At the r2SCAN meta-GGA level, Pt segregated at the Σ5 (210)[001] symmetric tilt grain boundary in fcc Rh (solute on the Rh site 2.8 Å away from the interface plane, boundary area of 0.81 nm² per solute atom) (remark: this method missed its lab check) shows a segregation energy from a substitutional site in bulk Rh (negative if bound) of -0.01 eV.